Within DFT-PBEsol, MgZrBi2 in R-3m, No. 166 (+0.5% uniaxial strain along [0001]) is found to have a volume per atom of 27 A^3/atom.

When NaCl (rock-salt, Fm-3m) at ambient pressure is measured, the melting point is 808 °C. rock-salt NaCl in Fm-3m (at 1 GPa) was studied in DFT-r2SCAN, where its Tm equals 1263 K.

NaGaSe2 in I4/mcm (on the lattice of NaGaTe2) was studied in DFT-PBEsol (remark: without LO-TO splitting), where its maximum zone-center phonon frequency (no LO-TO splitting) equals 256 cm-1.

Li4SiCO6 in C2, No. 5 was studied in WC (remark: doubtful: it relaxed to a cell whose proportions differ from the given one's by over 8%), where its conduction-band effective mass equals 0.65 mₑ.